Computed values

Al2Cu4NbTi [P4/mmm] (1 + 1 superlattice) was studied in MACE-MPA-0 (machine-learned potential), where its energy of formation equals -0.17 eV per atom.
Within PET-MAD-S 1.6 (machine-learned potential), BaCa2CdInZn2 [R3m] (1 + 1 superlattice) is found to have an energy of formation of -0.33 eV per atom.
BiMnNi6 [R-3m] (2 + 2 superlattice) was studied in HSE06 (remark: doubtful: it includes the strain energy of another functional's geometry), where its energy of formation equals -0.09 eV per atom.
Au2NiRhO4 [R-3m] (1 + 1 superlattice) was studied in optB88-vdW (remark: doubtful: it includes the strain energy of another functional's geometry), where its energy of formation equals -0.72 eV per atom.
Within PBEsol, CdMgO2Sc4 [R-3m] (1 + 1 superlattice) is found to have an energy of formation of -1.60 eV per atom.
rock-salt PbS was studied in RPA@r2SCAN, where its energy of formation equals -0.71 eV per atom. When it is measured, the formation enthalpy is -100.4 kJ/mol (298 K).
Within RPA@r2SCAN, delafossite AgAlO2 [R-3m] is found to have an energy of formation of -2.21 eV per atom.
Within BEEF-vdW, HfNTi2 [Cmc2_1] is found to have an energy of formation of -0.88 eV per atom.
Within PBEsol, O8PSc2V [P2/c] (2 + 2 superlattice) is found to have an energy of formation of -3.00 eV per atom.
As2Au3CsK2 [R-3m] was studied in rSCAN (remark: doubtful: it includes the strain energy of another functional's geometry), where its energy of formation equals -0.57 eV per atom.
Within PBEsol, CoGe2Pd [P2_1/c] (2 + 2 superlattice) is found to have an energy of formation of -0.41 eV per atom.
BaCs2Sb2Sr [Pccm] (1 + 1 superlattice) was studied in PBEsol, where its energy of formation equals -0.79 eV per atom.